Computed values

r2SCAN on HSE06 geometries predicts that a complex of a Hf substitutional on Al and a Hf substitutional on Al (HfAl–HfAl) in corundum (Al₂O₃) (charge 0, spin 1, about Ci symmetry, nucleus: Al with 6 O at 1.83 to 1.99 Å, 2.9 Å from the atom with the most spin, mean of 2 alike) (remark: the ground state is unsure) has a ²⁷Al nuclear quadrupole coupling constant (NQCC) of 2.17 MHz and a spin-up minus spin-down electron count in the atom's Voronoi cell of 0.003 electrons.
DD-r2SCAN gives Mg on In's site in bixbyite In2O3 (Ia-3) (on the In site with 6 O neighbours at a mean 2.19 Å, net spin 2 μB at charge +1 and 1 μB at charge 0) (remark: the same atoms are lower as another defect; the host itself traps this carrier about as well) a (+1/0) donor level above the valence band of 0.90 eV and a (+1/0) donor level below the conduction band of 2.62 eV.
RPBE on r2SCAN geometries gives the recoil ejection of Ga from the surface of bare GaAs(110) surface (gallium at a depth of 0.66 Å from the slab's highest atom, attached through 3 Ga–As bonds, recoiling perpendicularly outward, 0 K, 1.35 nm² cell) (remark: not checked against measurements) an energy required to fully detach neutral Ga without re-optimisation of any atomic positions of 4.84 eV.
rev-vdW-DF2//r2SCAN+rVV10 predicts that RuCp2 adsorbed on Ge(110), with one H on each top Ge atom (coverage 0.74 per nm², intact) (remark: not checked against measurements) has an Ead (negative values indicate attraction to the surface) of -0.37 eV.
LAK on r2SCAN geometries gives an O atom (bonded to 4 Zn at 1.94 to 2.06 Å) (the higher in coupling of 2 such) in amorphous Ga-Zn mixed oxide with a molar Ga-to-Zn ratio of 1:5 (melt-quench model no. 4, without defects) (remark: such values missed their lab check; a learned potential made the glass) a ¹⁷O quadrupole coupling C_Q (eQV_zz/h) of 2.90 MHz.
HSE06 predicts that interstitial F (Fᵢ) in zeta-Nb₂O₅ (Δμi = 0 for all elements, relative to the elemental phases) (remark: a lower state may be missing; not checked against measurements) has a formation energy E_f of the defect with charge -1 for a Fermi level at the top of the valence band of 2.34 eV.
ωB97X-D3(BJ) predicts that the homogeneous gas reaction in which Mo(C₆H₆)(CO)₂ oxidatively adds H₂O to afford MoH(C₆H₆)(OH)(CO)₂ has a Hirshfeld partial charge on the Mo atom of the first reactant of 0.32 e, a d(O–H) of the reacting bond in the second reactant of 0.96 Å, a Mayer bond order (MBO) of the reactive O–H bond in the second reactant of 1.00 and a Hirshfeld charge on O in the second reactant of -0.33 e.
ωB97X-D3(BJ) gives the gas-phase ligand exchange Si(CH2CH3)(CH3)3 + Zn(C2H5)2 → Si(CH2CH3)2(CH3)2 + Zn(C2H5)(CH3) an entropy of reaction at 298 K and 1 bar of -1.3 J/(mol K) and a zero-point energy correction to the reaction enthalpy of -0.4 kJ mol⁻¹.